Computed values

m-hafnium(IV) oxide, complex formed by N substituting for O and N substituting for O (N<sub>O</sub>–N<sub>O</sub>), O sites: CN = 3 to Hf, d<sub>avg</sub> = 2.08 Å, and CN = 3 to Hf, d<sub>avg</sub> = 2.08 Å, M = 2 μB (q = +2), 1 μB (q = +1) / HSE06 (remark: the spin is unsure; such barriers missed their lab check, and real ones can be far lower) / classical electron capture barrier at charge +2 from the configuration coordinate diagram: 0.95 eV / Marcus barrier for electron capture in charge state +2: 0.74 eV